Computed values

bare Cu(111) surface, ordered monolayer of the carboxylic acid C13H23F3O2 (R-COOH → RCOO* + ½ H2, R = 12,12,12-trifluorododecyl), 3.64 molecules/nm², 1 per cell by rev-vdW-DF2 (remark: this kind of calculation missed its lab check; such tilts were far too large) -> tilt of the tails from the surface normal 48 degrees
($\bar{1}$11) face of bare monoclinic HfO$_{2}$, ordered monolayer of the thiol C12H10S (R-SH → RS* + H*, R = biphenyl-4-yl, H* on a surface anion), 2.29 molecules/nm², 1 per cell by rev-vdW-DF2 (remark: this kind of calculation missed its lab check; such tilts were far too large) -> tilt of the tails from the surface normal 57 degrees